Simulation summary

Sc8Ti13C19 (P-3, no. 147) was studied in r²SCAN, where its bulk modulus equals 164 GPa.
NiCo4Te10 (C2/m) was studied in GGA-PBEsol, where its bulk modulus equals 73 GPa.
CsRb2MoO5 (I4/mcm, no. 140) was studied in r2SCAN+U, where its bulk modulus equals 25 GPa.
Within r²SCAN, CuAlSn2As4 (I-42m, no. 121) is found to have a bulk modulus of 66 GPa.
Within r²SCAN, Li8Ti12B32Cl (R-3m, no. 166) is found to have a bulk modulus of 101 GPa.
Within r²SCAN, Sc2Pd6Be (Fm-3m, no. 225) is found to have a bulk modulus of 157 GPa.
YHfB4 (P6/mmm) was studied in r²SCAN, where its bulk modulus equals 207 GPa.
Within r2SCAN+rVV10, Rb4SrCl6 (R-3c, no. 167) is found to have a bulk modulus of 17 GPa.
Er2OsPd (Fm-3m, no. 225) was studied in r²SCAN, where its bulk modulus equals 128 GPa.
Within r²SCAN, Rh4Pd2Pt (R-3m) is found to have a bulk modulus of 247 GPa.
Within r2SCAN+rVV10, RbLi11TaSb3S16 (P2_1, no. 4) is found to have a bulk modulus of 28 GPa.
Mg5PdCd4Si10P20 (I-4, no. 82) was studied in r²SCAN, where its bulk modulus equals 81 GPa.